Cr4Fe5 (space group I4/mmm), (100) surface, 8.3 Å film; DFT-r2SCAN (remark: doubtful: the cells may be in different spin or electronic states, so their differences needn't come from the stated change); specific surface energy 2.00 J m⁻²
Fe2Ge (space group I4/mmm), (100) surface, 7.6 Å film; DFT-HSE06; work function Φ 3.82 eV
Na2ZnSn2S6 (space group Fdd2), In substituting for Sn, 1 in 8; DFT-r2SCAN; M_tot per cell 1 μB; maximum local spin moment 0.493 μB
Cs2RuO2Cl4 (space group I4/mmm), (100) facet, 10.9 Å thick layer; DFT-r2SCAN; specific surface energy 0.12 J m⁻²
HfTa2Ge2 (space group P4/mbm), (100) facet, 10.4 Å thick layer; DFT-r2SCAN; density of states within about 0.2 eV of the Fermi energy 0.646 states/eV per atom
LaAuZn2Ge (space group I4mm), (100) facet, 6.3 Å thick layer; DFT-r2SCAN (remark: doubtful: the cell's symmetry or starting geometry may have kept it from a lower structure); specific surface energy 1.21 J m⁻²
Pb4Sn2Se3Te3 (space group P1); DFT-r2SCAN; computed largest spacing between adjacent energy levels near the Fermi level 0.404 eV; computed E_LUMO − E_HOMO 0.404 eV
Hf2TiS5Se, sheet; DFT-PBEsol; electron affinity (EA) 5.50 eV
Ca6CuPdGa6Sn4 (space group P-62m); SCAN; density of states within about 0.4 eV of the Fermi energy 0.305 states/eV per atom
6R-TaS2 (space group R3m); DFT (LDA); density of states within about 0.4 eV of the Fermi energy 0.544 states/eV per atom
MoPd9Ag2 (space group P4/mmm), In substituting for Ag, 1 in 4; r²SCAN+SOC; density of states within about 0.4 eV of the Fermi energy 0.844 states/eV per atom
MgCd6Te7 (space group Cm), Zn dopant on a Cd site (site 3 of 3), substitution level 1/12; DFT-PBEsol (remark: doubtful: it relaxed to a cell whose proportions differ from the given one's by over 8%); computed largest spacing between adjacent energy levels near the Fermi level 0.848 eV; computed E_LUMO − E_HOMO 0.848 eV
MgCd6ZnSe8 (space group P-42m), Sb dopant on a Se site (next to 3 Cd and 1 Mg), substitution level 1/16; r²SCAN+D4 (remark: doubtful); M_tot per cell 0.333 μB; maximum local spin moment 0.108 μB
HfTaGe (space group P4/nmm), (100) facet, 9.5 Å thick layer; rev-vdW-DF2 (remark: doubtful: it includes the strain energy of another functional's geometry); specific surface energy 2.51 J m⁻²
weberite-type Y3TaO7 (space group C2221); RS-DDH; computed Eg 5.57 eV
Si2GeSn (space group P-3m1); DFT-r2SCAN; a-axis lattice constant 4.080 angstrom; c 13.43 angstrom
Mn2VS4 (space group C2/m), (110) facet, 9.2 Å thick layer; DFT-HSE06; density of states within about 0.2 eV of the Fermi energy 0.223 states/eV per atom; near-EF spin polarization 100 %; maximum local spin moment 4.351 μB
WMoCu2Al8 (space group P312); DFT-r2SCAN; a-axis lattice constant 4.887 angstrom; c 8.509 angstrom
Mg2Ru2Sn (space group P4/mbm), (100) facet, 6.6 Å thick layer; DFT-PBEsol; density of states within about 0.2 eV of the Fermi energy 1.026 states/eV per atom
In5Ga2AlN8 (space group P3m1), C dopant on a N site (site 2 of 8), substitution level 1/24; AK13 (remark: doubtful); M_tot per cell 0.916 μB; maximum local spin moment 0.292 μB
Co3CuAl2 (space group P3m1); PET-OMat-S (machine-learned potential); K0 141 GPa
Y3Pt2Ni (space group P21/m), neutral Y vacancy (next to 2 Ni and 5 Pt), 24-site supercell, all Δμ = 0 relative to the elemental phases; MACE-MPA-0 (machine-learned potential); formation energy 3.35 eV
Cu5Al, (10-10) film, about 8 Å thick ({11-20} on the underlying hexagonal axes), with Ru for the outermost Cu; DFT-r2SCAN; density of states within about 0.2 eV of the Fermi energy 0.711 states/eV per atom
wolframite-type ZnMoO4, Mn dopant on a Mo site, substitution level 1/4; DFT-PBEsol; substitutional energy 3.83 eV
CoPdP (space group P4/nmm), Rh dopant on a Co site, substitution level 1/8; r²SCAN+rVV10; substitutional energy -0.13 eV
Ba4SbBr5 (space group C2/m); DFT-PBEsol; cell volume per atom 38.9 Å³/atom
Hf2TaSe6 (space group R-3); MS-B86bl; density of states within about 0.4 eV of the Fermi energy 0.378 states/eV per atom
AgInSe2 (space group Pna21), (100) facet, 7.3 Å thick layer; DFT-HSE06; specific surface energy 0.29 J m⁻²
Ca2Zn3GaGe4 (space group C222), Bi dopant on a Ge site (site 1 of 3), substitution level 1/12; optB88-vdW; density of states within about 0.4 eV of the Fermi energy 0.267 states/eV per atom
YNbSi (space group P4/nmm), (100) facet, 11.9 Å thick layer; r²SCAN+D3(BJ); work function Φ 3.69 eV
Ca2Pt3Zn (space group R-3m), neutral O interstitial, 24-atom cell, from the pure elements; SOGGA11 (remark: doubtful: it includes the strain energy of another functional's geometry); formation energy -0.12 eV
Ca4Cd3Ag (space group Im-3m); DFT-HSE06; longitudinal wave speed cL in a polycrystal 3.532 km/s; polycrystalline transverse sound velocity 2.001 km/s; Debye temperature ΘD from the average sound velocity 217.7 K